| crystal | space group | case | theory | result |
|---|---|---|---|---|
| (10-10) Zr3PtPd2Al3 surface | P-62m | 17.9-Å-thick slab | HISS | density of states within about 0.2 eV of the Fermi level 0.464 states/eV per atom |
| A15 Nb3Si | Pm-3n | Ca at the Nb position (Ca_{Nb}), 1 of 24 replaced | HSE06 | substitution energy 2.58 eV |